Simulation summary

| formula | symmetry | system | theory | 50th-percentile optical transition energy [eV] |
|---|---|---|---|---|
| SrPbH2O2ClBr | #156 | superlattice with 2/2 periodicity | r²SCAN | 7.902 |
| tausonite (SrTiO3) | - | - | revTPSS | 5.679 |
| GeSeS | #59 | superlattice with 4/4 periodicity | evGW0@r2SCAN | 6.867 |
| La2Se3 | P21/m | - | TPSSh | 5.158 |
| CdCN2 | R-3m | - | HSE03 | 8.212 |
| InN | P42/mnm | - | B1WC | 5.371 |
| SnSe2 | #122 | - | DD-PBE0 | 5.399 |
| Sr2H2O2ClBr | #156 | - | HSE06+BSE | 8.631 |
| cubic CaTiO3 | - | - | revTPSS | 5.894 |
| cubic perovskite YAlO3 | Pm-3m | - | GW (G₀W₀@HSE06) | 11.45 |
| Ba2CPNI2 | Cm | - | evGW0@r2SCAN | 8.422 |
| Rb2Sn2AsBi | P3m1 | - | LAK | 2.644 |
| Y2TaNbO8 | #82 | superlattice with 1/1 periodicity | HSE | 10.17 |
| Mg3ZnSe2S2 | #35 | superlattice with 1/1 periodicity | vdW-DF2 | 5.896 |
| Al2SeSBrCl | #6 | superlattice with 2/2 periodicity | rev-vdW-DF2 | 6.907 |
| HfSnS4 | #12 | - | r2SCAN+D3(BJ) | 5.444 |